Calculated properties

DFT-PBEsol predicts that Pb2ZrSnO6 (Pmm2) (on the lattice of Pb2TiSnO6) has a calculated band gap of 2.27 eV.

PET-MAD-S 1.6 (machine-learned potential) predicts that trigonal InAlSb$_2$ (P3m1, No. 156) (+1.5% uniaxial strain along [11-20]) has an average volume per atom of 32.4 Å3/atom.